Crystal, Symmetry, Case, Theory, Remark, Result
gaseous PtHMe3⁺, -, "doublet, cation of: hydridotrimethylplatinum", ωB97X-D3(BJ), -, lowest Hirshfeld spin population on one methyl ligand 0.09; highest Hirshfeld spin population on one methyl ligand 0.47
Pd5La3Si, No. 74, "r2SCAN structure, axes a < c < b", r2SCAN + Boltzmann transport with a constant mean free path, this method missed its lab check, apparent carrier density from the size of the mean Hall coefficient at 295 K 1.23 ×10²² cm⁻³; Hall mobility at 295 K per nm of mean free path 1.65 cm²/(V s)
single Ir atom on freestanding 1T-HfSe2 monolayer with two Se vacancies at nearest sites on opposite faces, -, -, r2SCAN+rVV10, this method missed its lab check; the empty opening is metastable, "binding energy (at its deepest site, against the free atom, positive if bound) 8.63 eV; energy relative to the free atom (at the transition state for passing through) -7.12 eV; energy relative to bulk Ir (at its deepest site) -1.05 eV; energy relative to bulk Ir (at the transition state for passing through) 0.47 eV; energy relative to an adatom on the pristine sheet (at its deepest site) -3.75 eV; energy relative to an adatom on the pristine sheet (at the transition state for passing through) -2.24 eV"
a-HfO2 with a surface OH coverage of 6.7 per nm², -, "reaction O-[C3H9Si]* + MoCl5 → O-MoCl4* + [C3H9Si]Cl at a full inhibitor layer of (dimethylamino)trimethylsilane (bound by SiMe3(NMe2) + H* → SiC3H9* + C2H7N; 2.5 per nm²), 1.19 nm² cell, gas at 10 Pa", transition-state theory on HSE06-D3(BJ)//r2SCAN+rVV10, not checked against measurements; an unconfirmed saddle; one patch of a glass that a learned potential made; other bonds change too; with estimated vibrations, log10 of the rate constant of the reaction from the adsorbed state in s⁻¹ (400 °C) 0.6
heavily doped InP (F-43m) with 3.12% substitution of P by Ge ([Ge] = 6.1×10²⁰ cm⁻³), -, "periodic array of neutral dopants, at the undoped r2SCAN+rVV10 lattice, no spin-orbit coupling", LAK on r2SCAN geometries, the same calculation in HSE06 missed its lab check, rise of the absorption edge 0.143 eV
Zr, No. 194, oxygen interstitial migration, PBEsol on rescaled r2SCAN geometries, the same calculation in r2SCAN missed its lab check on diffusivities, migration barrier for diffusion in three dimensions (without zero-point energy) 1.99 eV; migration barrier for diffusion in three dimensions (with zero-point energy from r2SCAN) 1.98 eV
ScAl7N8, Cm, "H on N's site, an ordered alloy, on the 4b site with 3 Al + 1 Sc neighbours at a mean 1.91 Å", DD-RSH-CAM, -, "distance from the H atom to its nearest neighbour, Al (charge +2) 1.96 Å; displacement of the H atom from the lattice site (charge +2) 0.23 Å; distance from the H atom to its nearest neighbour, Al (charge +1) 1.79 Å; displacement of the H atom from the lattice site (charge +1) 0.68 Å; distance from the H atom to its nearest neighbour, Al (charge 0) 1.72 Å; displacement of the H atom from the lattice site (charge 0) 1.30 Å"
"β-Si3N4(0001) with mixed OH/NH termination (6.0 and 6.0 groups per nm², respectively)", -, "reaction Mo(CO)6 → Mo(CO)5* + CO, 1.50 nm² cell, gas at 10 Pa", transition-state theory on HSE06-D3(BJ)//r2SCAN+rVV10, r2SCAN+rVV10 missed its lab check on sticking probabilities; the slab has a lower form, Arrhenius activation energy of the reaction from the adsorbed state (250 °C) 1.47 eV; log10 of the rate constant of the reaction from the adsorbed state in s⁻¹ (250 °C) -1.0; log10 of the reverse rate constant in s⁻¹ (250 °C) 8.0; log10 of the reaction probability per collision (250 °C) -12.8